Computed values

DFT-PBE run on crystalline CuZn (B2) at Zn-richness level 0.7 finished: scatter in the work function φ = 188 meV, averaged surface stress = 0.802 N/m